DFT results

formula & symmetry & theory & compression modulus [GPa] \\
\hline
yttrium(III) selenide & Fddd, no. 70 & r²SCAN+rVV10 & 46 \\